DFT results

* PbHgZn6S8 (P3m1), on the lattice of CdHgZn6S8: LDA electron band mass 0.94 mₑ
* HfZrGeSiO8 (I-4), -1.6% biaxial strain in the (001) plane: PBE electron band mass 1.64 mₑ
* HfKLaO6Ti (F-43m): PBE (remark: doubtful) electron band mass 0.67 mₑ
* Ba2O6SnTi (P4/mmm), uniaxial strain ∥ [001]: +1%: PBEsol electron band mass 0.39 mₑ